Computed values

| compound | symmetry | system | method | remark | result | measured |
|---|---|---|---|---|---|---|
| Hf4CoIr3Sb4 | P-43m | +3% uniaxial strain along [111] | GGA-PBEsol | - | V/N 20.1 Å³/atom | - |
| trigonal W₄S₅Se₃ | #156 | - | PBE+D3(BJ) | - | formation energy per atom -0.79 eV atom⁻¹ | - |
| orthorhombic HfTaSi₄ | #22 | under +3.6% shear between [100] and [010] | GGA-PBE | - | DOS within ~0.2 eV of EF 0.230 states/eV per atom; strain energy per atom 6.795 meV/atom; τ_shear 3.930 GPa | - |
| zinc blende cadmium sulfide | - | - | PW91 | - | bulk modulus B 56 GPa | CdS (greenockite, P63mc): bulk modulus = 60.7 GPa (single crystal, 298 K, adiabatic, constant electric field) |
| rhombohedral Ba₂LaTaO₆ | #148 | (0001)-plane biaxial strain: -2% | PET-OMat-S (machine-learned potential) | - | V/N 16.3 Å³/atom | - |
| cubic GeTiO₄ | #216 | - | PBE0 | - | theoretical VBM–CBM gap 6.84 eV | - |
| HfTiS₂Se₂ | - | freestanding sheet, ε = +2.4% along the shortest lattice translation, zero transverse strain | PBEsol+SOC | - | EA 5.43 eV | - |
| InGaSe₃ | - | freestanding sheet | PBEsol+SOC | doubtful | valence band maximum below the vacuum level 6.12 eV | - |